r2SCAN+rVV10 predicts that the band of the Si-O stretch of OH bonded to Si (mixed with the bend of OH bonded to Si; motion of the slab's own bonds; the highest in wavenumber of 3 such; one mode per cell) at the reacting site after the step (O)2Hf(NEtMe)2* + H2O → (O)2Hf(NEtMe)(OH)* + HNEtMe (earlier: Hf(NEtMe)4 binds at O-H and loses NEtMe as HNEtMe, then the grafted group loses NEtMe as HNEtMe to another O-H) on amorphous SiO2 surface carrying 4.1 × 10¹⁴ OH/cm² (A_cell = 1.5 nm²) (remark: one small patch, and a learned potential made the glass; the product may have lower forms) has a mean internuclear distance r of the bonds taking part in the stretch of 1.596 angstrom, a Cartesian IFC between the bonded atoms in the bond direction of 31.4 eV/Å² and a relative weight of the specified vibration in the band of 62 %.

r2SCAN on HSE06 geometries predicts that the Al_Zr–Ti_Hf pair in ordered Hf0.5Zr0.5O2 [Pc] (polar orthorhombic phase, Hf and Zr in alternate (001) planes, charge 0, spin 1/2, about C1 symmetry, nucleus: O with 1 Al at 1.98 Å, 1 Zr at 2.03 Å and 1 Hf at 2.14 Å, 2.47 Å from the atom with the most spin) (remark: a lower, rearranged state exists) has a nuclear quadrupole coupling constant of ¹⁷O of -1.37 MHz and a Voronoi spin population of the atom of 0.121 electrons.

a mean-field microkinetic model on rev-vdW-DF2 (worse than guessing on published processes) gives the Rh(η4-C4H6)Cp/purge/O2/purge sequence for thermal ALD of Rh on Rh(211) (doses: 10 Pa for 2 s then 100 Pa for 10 s, with 5 s purges) (remark: this model missed its lab check; every site acts as a step edge in the model; the precursor already loosens a ligand as it lands; the model has no sink for the precursor's carbon, so any that stays limits growth; crowding rests on a rough rule; saturation is unsure, as dense layers rebuild the surface; self-limited growth) a net Rh atom uptake per ALD cycle at 300 °C of 4.2 atoms/nm² and a net Rh atom uptake per ALD cycle at 400 °C of 3.0 atoms/nm².

r2SCAN on HSE06 geometries predicts that the Hg_Si defect in 4H-SiC [P63mc] (4H polytype, charge 0, spin 1, on the hexagonal site of Si, about Cs symmetry, nucleus: C with 4 Si at 1.88 to 1.90 Å, 5.49 Å from the atom with the most spin, mean of 2 alike) has a Voronoi spin population of the atom of 0.072 electrons.

DFT-r2SCAN predicts that an O atom (bonded to 4 In; 2.92 Å from the defect) at an O vacancy (charge 0; the missing O was bonded to 3 In; nearest metals In at 1.5 Å, In at 2.2 Å, In at 2.6 Å, In at 3.5 Å and Zn at 3.5 Å) in amorphous oxide with a metal composition of In:Ga:Zn = 5:1:6 (remark: such values missed their lab check; a learned potential made the glass; includes a lasting rearrangement of the glass) has a ¹⁷O NMR quadrupolar coupling parameter C_Q of 2.96 MHz and a η (EFG) of 0.62.

PBE0-D3(BJ)//ωB97X-D3(BJ) predicts that the gas-phase ion-pair formation e⁻ + Fe(dmbd)(CO)3 → Fe(dmbd)(CO)2⁻ + CO⁺ + e⁻ (dmbd: 2,3-dimethylbutadiene) (remark: not checked against measurements; the double hybrid and the other functionals disagree) has a 0 K thermochemical threshold energy of 14.22 eV.

PBEsol ΔSCF on r2SCAN+rVV10 geometries gives an O atom (bonded to C and Al) of intact adsorbed Al(OMe)3 on bare Cu(111) (coverage 1.14 per nm²) (remark: its lab check passed, but had no case like this) an O 1s core-level binding energy relative to EF (calibrated against one experimental peak) of 530.89 eV.

optB88-vdW on rev-vdW-DF2 geometries gives an ordered monolayer of the thiol C6H5F9S (R-SH → RS* + ½ H2, R = 1H,1H,2H,2H-perfluorohexyl) on clean RuAl(110) surface (coverage 3.19 molecules nm⁻², 2 per surface cell) (remark: not checked against measurements; r2SCAN+rVV10's magnetism here may be an artefact; noisy by about 0.05 eV) a φ (uncoated substrate) of 4.92 eV.

RPBE predicts that Cr at the Σ5 (310)[001] symmetric tilt grain boundary in fcc Ir (one solute atom per 0.94 nm²) (remark: only its sign in r2SCAN was checked against measurements) has an effect of solute on work of separation, per solute atom, Rice-Wang (positive = cohesion-enhancing, negative = embrittling), ground-state solute site on either fracture surface of -0.09 eV.

TASK predicts that an O vacancy with added NH near the interface of amorphous HfO2 on amorphous In2O3 (1.3 Å into the a-In2O3 from interface 1) (remark: one site in one model; one charge is only metastable; the glass itself may hold the carrier; the passivant doesn't stay bonded at the defect; the defect moves or rebonds away from this site; a nearby site is lower; a lower state of another sort isn't counted; includes a wider rearrangement of the stack; an unsure charge correction; its depth differs with its charge; the same calculation in HSE06 missed its lab check) has a (+5/+4) charge transition level above the a-In2O3 VBM of 2.57 eV.

PBEsol on HSE06 geometries predicts that the Mg_Al–H_i pair in theta-Al2O3 (charge -1, spin 1/2, on the Al site with 6 O at a mean 1.93 Å, about C1 symmetry, nucleus: Al with 4 O at 1.77 to 1.79 Å and 1 H at 1.99 Å, 1.99 Å from the atom with the most spin) (remark: this charge is never the stable one; the isotropic part lacks core polarization) has an isotropic component of the aluminum-27 hyperfine interaction of 34.6 MHz and a b(²⁷Al) = (A∥ − A_iso)/2 of 8.47 MHz.

r2SCAN molecular dynamics predicts that one impact of a neutral 15 eV Ar atom on bare a-InGaZnO4 surface (incidence along the surface normal, lateral distance 0.86 Å to the O atom 2.0 Å below the top and 1.02 Å to the Zn atom 2.0 Å below the top, slab temperature 0 K) (remark: not checked against measurements; the total energy wasn't well conserved; one trajectory, not a mean; a learned potential made the glass) has a kinetic energy of the scattered Ar of 3.19 eV and an E_out/Ein for reflected Ar of 21.3 %.

TASK predicts that nitrogen vacancy (V_N) in the vicinity of the Si3N4/GaN(1-100) interface (3.4 Å deep in GaN, measured from interface 2, 4-fold coordinated by Ga) (remark: one site in one model; the same calculation in HSE06 missed its lab check) has an energy of the +1/0 transition level relative to the valence-band edge of GaN of 2.41 eV and an energy of the 0/-1 transition level relative to the valence-band edge of GaN of 2.52 eV.

HSE06-D3(BJ)//r2SCAN+rVV10 gives the reaction Sn* + 4 F* + 2 H2(g) → Sn vacancy + SnH2F2(g) + 2 HF(g) at a top Sn atom (originally bonded to 6 F) on SnF4(001) slab (A = 1.65 nm² per surface cell) (remark: r2SCAN+rVV10 missed its lab check on which materials etch) a ΔE_rxn per atom removed (overall reaction) of 4.21 eV.

r2SCAN+rVV10 gives layered hexagonal (held flat) GaN with Sr on 4.17% of the cation sites and Ge on 4.17% of the cation sites (stress-free, one quasi-random Ga44Sr2Ge2N48 cell) (remark: not checked against measurements) a ΔE relative to wurtzite of 479.8 meV per formula unit.

LAK on r2SCAN geometries predicts that an O atom (bonded to 1 Ga and 3 Zn at 1.87 to 2.06 Å) in a-GaZnO (Ga:Zn = 1:2) (defect-free, melt-quenched sample 4) (remark: such values missed their lab check; a learned potential made the glass) has a ¹⁷O NMR quadrupolar coupling parameter C_Q of -2.22 MHz.